DFT results

Calculations on the surface reaction TiCpCl3(ads) + AlH2(ads) → TiCpCl2(ads) + AlH2Cl(ads) on Al-terminated γ-TiAl(110) with rev-vdW-DF2 yield a Ti–Cl distance in the transition state, breaking bond of 2.44 Å, a Cl-Al separation at the saddle point for the nascent bond of 3.36 Å, a TS imaginary mode frequency with a frozen slab (absolute value) of 183 cm⁻¹, a net Bader charge of the adsorbate at the transition state of -1.46 e and a ZPE(TS) − ZPE(reactant state) of -0.01 eV.